## SiO2(101) (α-cristobalite) with a surface hydroxyl density of 4.9 nm⁻² in the form of single silanols, etch step (*O)3Si(OH) + HCl(g) + H2O(g) → (*O)3SiCl + H2O(g) + H2O(g) (HCl replacing OH, with H2O as the proton's relay), cell area 1.63 nm²
ωB97M-V//r²SCAN+rVV10 with a CCSD(T) cluster correction results
remark: not checked against measurements
co-adsorption energy of both molecules before reaction (negative if bound): -0.95 eV
overall reaction energy, separated reactants to separated products: 0.23 eV
reaction energy to the adsorbed products, referenced to the separated reactants, excluding desorption: -0.24 eV
ΔE_des for both gaseous products: 0.46 eV